Calculated properties

Task: estimate the PBEsol result for HfZrNb2O8 (I-42m).
Answer: ΔH_mix relative to HfNbO4 (P-4m2) and ZrNbO4 (P-4m2) 0.014 meV per atom